Computed values

methylated a-SiO₂ slab modeling SiOCH, bearing 2.8 Si-CH₃ groups and 1.4 OH groups per nm², tricarbonyl(trimethylenemethane)ruthenium adsorbed on a full inhibitor layer of HCOOH (bound by HCOOH + OH* → CHO2* + H2O; 1.4 per nm²), less one molecule per cell,, 1.45 nm² supercell by r2SCAN+rVV10 (remark: one patch of a glass that a learned potential made; the slab may have a lower form) → shortest H–Si distance between the molecule and the surface (H in the molecule, Si in the surface) 3.04 angstrom, precursor Ru height above the top non-hydrogen atom of the undisturbed layer 2.2 angstrom, net charge of the adsorbed molecule by Bader charge analysis 0.00 e
amorphous Si₃N₄ surface with 4.3 NH₂ nm⁻² and 4.3 NH nm⁻², H2 adsorbed on a full inhibitor layer of HCOOH (bound by HCOOH + NH2* → CHO2* + NH3; 4.3 per nm²), 1.16 nm² supercell by r2SCAN+rVV10 (remark: one patch of a glass that a learned potential made; the slab has a lower form) → shortest H–Si distance between the molecule and the surface (H in the molecule, Si in the surface) 3.33 angstrom, net charge of the adsorbed molecule by Bader charge analysis 0.00 e